r²SCAN+rVV10 run on ZrVSe4 in C2/m finished: average QTAIM atomic volume of Zr = 13.0 Å3, average QTAIM atomic volume of V = 10.2 Å3, average QTAIM atomic volume of Se = 28.8 Å3
r²SCAN run on CaY3Ag4 in P4/mmm finished: average QTAIM atomic volume of Ca = 15.4 Å3, average QTAIM atomic volume of Y = 17.2 Å3, average QTAIM atomic volume of Ag = 31.6 Å3
r²SCAN run on Zr3PbO in Cmcm finished: average QTAIM atomic volume of Zr = 17.4 Å3, average QTAIM atomic volume of Pb = 30.1 Å3, average QTAIM atomic volume of O = 11.1 Å3
r²SCAN+rVV10 run on Ga2HfCl6 in P-31m finished: average QTAIM atomic volume of Ga = 23.5 Å3, average QTAIM atomic volume of Hf = 11.6 Å3, average QTAIM atomic volume of Cl = 31.7 Å3
r²SCAN run on BaCo2Ge2 in Fddd finished: average QTAIM atomic volume of Ba = 25.4 Å3, average QTAIM atomic volume of Co = 15.4 Å3, average QTAIM atomic volume of Ge = 21.2 Å3
r²SCAN run on CrSbTe in P2_13 finished: average QTAIM atomic volume of Cr = 13.3 Å3, average QTAIM atomic volume of Sb = 29.5 Å3, average QTAIM atomic volume of Te = 31.5 Å3
r²SCAN run on KLiTiF6 in P312 finished: average QTAIM atomic volume of K = 20.4 Å3, average QTAIM atomic volume of Li = 2.9 Å3, average QTAIM atomic volume of Ti = 6.5 Å3, average QTAIM atomic volume of F = 16.1 Å3
r²SCAN run on Ba2Mg7F18 in P-1 finished: average QTAIM atomic volume of Ba = 23.1 Å3, average QTAIM atomic volume of Mg = 4.4 Å3, average QTAIM atomic volume of F = 13.9 Å3
r²SCAN run on CdP2O6 in Pbca finished: average QTAIM atomic volume of Cd = 15.0 Å3, average QTAIM atomic volume of P = 2.9 Å3, average QTAIM atomic volume of O = 15.8 Å3
r²SCAN run on ordered Mg2PtIn0.5Al0.5 in P-6m2 finished: average QTAIM atomic volume of Mg = 6.7 Å3, average QTAIM atomic volume of Pt = 43.2 Å3, average QTAIM atomic volume of In = 23.5 Å3, average QTAIM atomic volume of Al = 13.0 Å3
r²SCAN+rVV10 run on C13H8Br3NO in P-1 finished: average QTAIM atomic volume of C = 9.8 Å3, average QTAIM atomic volume of H = 5.9 Å3, average QTAIM atomic volume of O = 16.7 Å3, average QTAIM atomic volume of N = 14.0 Å3, average QTAIM atomic volume of Br = 36.4 Å3
r²SCAN run on V5Te4 in C2/m finished: average QTAIM atomic volume of V = 12.7 Å3, average QTAIM atomic volume of Te = 33.6 Å3